{"formula": "AlAu3O6", "sg": "P-1", "xc": "MACE-MPA-0+D3(BJ) (machine-learned potential)", "remark": "without LO-TO splitting", "highest zone-center phonon frequency [cm-1]": 700}
{"formula": "CrFe4Rh", "sg": "F-43m", "xc": "r2SCAN", "remark": "doubtful; without LO-TO splitting", "highest zone-center phonon frequency [cm-1]": 441}
{"formula": "WRu8", "sg": "I4/mmm", "xc": "PBEsol", "remark": "without LO-TO splitting", "highest zone-center phonon frequency [cm-1]": 232}
{"formula": "GdSH", "sg": "P-6m2", "xc": "MACE-MPA-0 (machine-learned potential)", "remark": "without LO-TO splitting", "highest zone-center phonon frequency [cm-1]": 1134}